{"compound": "CaMn2N3 (calcium manganese nitride)", "space_group": "P3112", "method": "DFT (r2SCAN)", "total magnetic moment per atom [Bohr magnetons per atom]": 1.17}